First-principles data

compound	space group	case	functional	remark	E$_{surf}$ [J/m^2]
Ca$_3$InGa	Cmcm	(001) slab, 10.5 Å slab	r2SCAN meta-GGA	-	0.65
Cd2SnSiP4	I-4	(100) surface, 8.6 Å film	DFT-LDA	doubtful: it includes the strain energy of another functional's geometry	0.96